DFT results

Calculations on NH2 on fluorinated m-HfO2(001) (7.6 bridging F/nm²) (molecular adsorption, coverage 0.95 nm⁻²) with r2SCAN+rVV10 (remark: not checked against measurements; one of several forms of this termination; the surface is metastable, as it has a lower form) yield a ΔE_ads (negative means binding) of -1.37 eV.

Calculations on aniline adsorbed on α-cristobalite SiO2(101) with 4.9 F per nm² (coverage 0.61 per nm², intact) with RPBE-D3//r2SCAN+rVV10 (remark: not checked against measurements) yield a ΔE_ads (negative means binding) of -0.44 eV.

With vdW-DF2, we obtain for Hf(MeCp)2Me(OMe) adsorbed on Ru(0001), with a quarter layer of O in hcp hollows (2×2) (molecular adsorption, coverage 0.57 nm⁻²) (remark: not checked against measurements; at best metastable, as a reacted form is lower in r2SCAN+rVV10) a ΔE_ads (negative means binding) of -0.79 eV.

With r2SCAN+rVV10//rev-vdW-DF2, we obtain for Si2H6 on Mo(111) (remark: the same calculation in rev-vdW-DF2 missed its lab check; some starts fell apart, so it may be short-lived) a binding energy to the surface (negative if bound) of -2.30 eV and a formation energy referenced to gas-phase SiH4 and H2 of -2.18 eV.

With r2SCAN+rVV10, we obtain for propene adsorbed on hydroxylated α-Al2O3(0001), with 15.3 bridging OH per nm² (coverage 0.73 per nm², intact) (remark: not checked against measurements) a ΔE_ads (negative means binding) of -0.40 eV.

Calculations on ZnEt2 adsorbed on hydroxylated monoclinic ZrO2(-111), with 4.5 bridging OH per nm² (molecular adsorption, coverage 0.75 nm⁻²) with ωB97M-V//r2SCAN+rVV10 (remark: not checked against measurements; a bond of the surface opens) yield a ΔE_ads (negative means binding) of -1.56 eV.

With HSE06-D3//r2SCAN+rVV10, we obtain for SiHMe3 adsorbed on amorphous Si3N4 with 4.3 NH2 and 4.3 NH per nm² (coverage 0.86 per nm², intact) (remark: not checked against measurements; one small patch, and a learned potential made the glass; the surface is metastable, as it has a lower form; at best metastable, as a reacted form is lower in r2SCAN+rVV10) a ΔE_ads (negative means binding) of -0.56 eV.

Calculations on Mo(NMe2)4 adsorbed on TiN(111), with a full layer of O in the places of the next N (molecular adsorption, coverage 1.08 nm⁻²) with rev-vdW-DF2 (remark: not checked against measurements; an idealized termination; a bond of the surface opens) yield a ΔE_ads (negative means binding) of -1.46 eV.

With rev-vdW-DF2, we obtain for RhCp(CO)2 adsorbed on Al/Rh-terminated RhAl(110) (remark: this method missed its lab check) a binding energy to the surface (negative if bound) of -2.64 eV and a reaction energy to form it from solid rhodium and gaseous CH4, H2O and H2 of 7.52 eV.

With rev-vdW-DF2//r2SCAN+rVV10, we obtain for SiH3Cl adsorbed on silicon (100)-(2×1) terminated with one H per dimer atom (molecular adsorption, coverage 0.85 nm⁻²) (remark: not checked against measurements) a ΔE_ads (negative means binding) of -0.27 eV.

With rev-vdW-DF2//r2SCAN+rVV10, we obtain for ZrCl4 adsorbed on hydroxylated rutile SnO2(110), with 4.7 terminal OH and 4.7 bridging OH per nm² (coverage 0.78 per nm², intact) (remark: not checked against measurements; depends on the slab's thickness) a ΔE_ads (negative means binding) of -1.38 eV.

With rev-vdW-DF2, we obtain for CH3CH2CH2CH3 on Al/Ir-terminated IrAl(110) (remark: this method missed its lab check) a binding energy to the surface (negative if bound) of -0.43 eV and a formation energy referenced to gas-phase CH4 and H2 of 1.53 eV.